{"formula": "a free-standing (111) film of 6 cation layers cut from polar orthorhombic (Pca21) ZrO2", "case": "polar axis c, 1×2 cell, with 2 × (OH⁻ added on the positive face and H⁺ added on the negative face), doped with 2 Al for Zr and 1 O vacancy per 92 Å² cell, dopants in the outermost cation layer at the polarization's negative face", "xc": "LDA on r²SCAN+rVV10 geometries", "remark": "the same calculation in r2SCAN+rVV10 missed its lab check; includes a lasting rearrangement of the host", "dopant segregation energy referenced to the central layers of the film (negative values favour segregation) [eV per Al]": -1.119}